DFT results

CdSSe2Zn2 (Cm, monoclinic), uniaxial [100] strain of +2% / Stillinger-Weber (force field) / E_strain 2.741 meV atom⁻¹ / applied uniaxial stress (σ > 0 for tension) 1.923 GPa